First-principles data

formula	symmetry	case	method	result
ordered Hf₀.₅Ti₀.₅Ga₂	I-4m2	-	PBE	lattice constant a 4.016 Å; lattice constant c 25.08 Å
AlCoMnSi	F-43m	Bi dopant on a Si site (Bi_{Si}), site fraction 1/8	PBEsol	lattice constant a 5.666 Å; mean distance from the doped site to its 8 nearest neighbours 2.536 Å; change in volume per atom 3.619 %
La5YO9	Cm	-	r2SCAN	lattice constant a 13.86 Å; lattice constant b 3.909 Å; lattice constant c 9.084 Å
Ni₅Y	P6/mmm	Hf dopant on an Y site (Hf_{Y}), site fraction 1/6	PBEsol	lattice constant a 4.781 Å; lattice constant c 3.900 Å; mean distance from the doped site to its 18 nearest neighbours 2.935 Å; change in volume per atom -1.042 %